DFT results

Q: What does DFT-PBEsol give for the V(Al)^{0} defect (4-fold site) in Al3GePt4Y2 in P-4m2 (relative to the pure elements, supercell of 30 atoms)?
A: The formation energy is 2.02 eV.

Q: What does TM give for the V(Ir)^{0} defect in Al3Ir2RhZr3 in P31m (relative to the pure elements, supercell of 27 atoms) (remark: doubtful: it includes the strain energy of another functional's geometry)?
A: The formation energy is 2.65 eV.

Q: What does r²SCAN+SOC give for the V(Pt)^{0} defect (site 2 of 4) in InPt9Zn2 in P4/mmm (relative to the pure elements, supercell of 24 atoms) (remark: doubtful: it includes the strain energy of another functional's geometry)?
A: The formation energy is 1.18 eV.

Q: What does r²SCAN+D3(BJ)-ATM give for the V(I)^{0} defect (site 2 of 4) in a sheet of I4TiZr (relative to the pure elements, supercell of 36 atoms) (remark: doubtful: it includes the strain energy of another functional's geometry)?
A: The formation energy is 2.83 eV.

Task: estimate the DFT (r2SCAN) result for the Ta(Al)^{0} defect in Al2C4Ta5Ti in P-3m1 (relative to the pure elements, supercell of 48 atoms).
Answer: formation energy 1.26 eV

Task: estimate the rVV10 result for a neutral Se vacancy (site 7 of 7) in Hf4Se7Te in P3m1 (36-atom cell, from the pure elements).
Answer: formation energy 3.57 eV

Task: estimate the PET-MAD-S 1.6 (machine-learned potential) result for a neutral F vacancy in Fr2HgF6 in Fm-3m (36-atom cell, from the pure elements).
Answer: formation energy 0.84 eV

Q: What does PET-OMAD-S (machine-learned potential) give for the V(W)^{0} defect (site 2 of 3) in C8Si5W3 in Cm (relative to the pure elements, supercell of 32 atoms)?
A: The formation energy is 2.37 eV.